Computed values

r²SCAN predicts that the yttrium zinc sulfide Y4ZnS3 (I4/mmm) has a product of λ and the phonons' mean square energy in r2SCAN, with any correction for spin-orbit coupling of 90 meV² and a logarithmic mean energy of the phonons that couple of 19.1 meV.

r²SCAN gives hexagonal PZr (P6_3/mmc) a product of λ and the phonons' mean square energy in r2SCAN, with any correction for spin-orbit coupling of 178 meV² and a logarithmic mean energy of the phonons that couple of 21.2 meV.

r²SCAN gives the calcium silver aluminum germanide Ca3AgAl3Ge2 (P-62m) a product of λ and the phonons' mean square energy in r2SCAN, with any correction for spin-orbit coupling of 98 meV² and a logarithmic mean energy of the phonons that couple of 20.0 meV.

Eliashberg theory (on r2SCAN's linear response, with PBEsol's spin-orbit correction) predicts that TiTa6W5 intermetallic (Immm) has a product of λ and the phonons' mean square energy in r2SCAN, with any correction for spin-orbit coupling of 144 meV² and a logarithmic mean energy of the phonons that couple of 16.5 meV.